PBEsol on r²SCAN+rVV10 geometries predicts that a vacuum-separated Hf0.5Zr0.5O2 (211) slab containing 5 cation planes and constructed from the antipolar orthorhombic structure (space group Pbca) (indices based on a 10.0 × 5.2 × 5.1 Å unit cell, alternating Hf/Zr layers, 4 NH substituted for O per 90 Å² on each side) (remark: not checked against measurements; sensitive to the arrangement of H) has a magnitude of the difference between its faces' vacuum levels of 0.04 eV. r²SCAN on r²SCAN+rVV10 geometries gives a free-standing (10-11) film of 6 cation layers cut from hexagonal (P-3m1) La2O3 (2×1 slab with H2O adsorbed on both sides, 3 per 55 Å² on each, indexed to a 3.9 × 3.9 × 6.1 Å cell) (remark: not checked against measurements; sensitive to the arrangement of H) a magnitude of the difference between its faces' vacuum levels of 0.00 eV. PBEsol on r²SCAN+rVV10 geometries predicts that a free-standing rock-salt (Fm-3m) AlN(100) slab with 8 cation layers (2×2 surface unit cell, area 32 Å², HF adsorbed on both sides, 2 on each) (remark: not checked against measurements; it may have no barrier to the lower form; sensitive to the arrangement of H; only metastable) has a magnitude of the difference between its faces' vacuum levels of 0.00 eV. r²SCAN on r²SCAN+rVV10 geometries predicts that a vacuum-separated ZrO2 (010) slab containing 6 cation planes and constructed from the antipolar orthorhombic structure (space group Pbca) (indices for (a, b, c) = (10.1, 5.3, 5.1) Å, 2 HF(ads) per 51 Å² on each side) (remark: not checked against measurements; sensitive to the arrangement of H) has a magnitude of the difference between its faces' vacuum levels of 0.01 eV. r²SCAN on r²SCAN+rVV10 geometries predicts that an unsupported ultrathin film of rutile-phase GeO2 (P42/mnm) consisting of 6 cation planes parallel to (101) (2×1 surface unit cell, area 46 Å², NH3 adsorbed on both sides, 2 on each) (remark: not checked against measurements; sensitive to the arrangement of H) has a magnitude of the difference between its faces' vacuum levels of 0.00 eV. PBEsol on r²SCAN+rVV10 geometries predicts that an unsupported monoclinic θ-Al2O3(-201) film (C2/m, 6 cation layers) (2×1 slab with HF adsorbed on both sides, 2 per 41 Å² on each, indexed to a 11.8 × 2.9 × 5.6 Å cell) (remark: not checked against measurements; sensitive to the arrangement of H) has a magnitude of the difference between its faces' vacuum levels of 0.00 eV. r²SCAN+rVV10 gives a free-standing (211) film of 5 cation layers cut from antipolar orthorhombic (Pbca) HfO2 (indexed on a 10.0 × 5.2 × 5.0 Å cell, with 4 × (O replaced by NH) on each face per 89 Å² cell) (remark: not checked against measurements; sensitive to the arrangement of H) a magnitude of the difference between its faces' vacuum levels of 0.00 eV and a change in ionisation energy from the bare film (from the bulk band edge, mean of both faces) of -0.96 eV.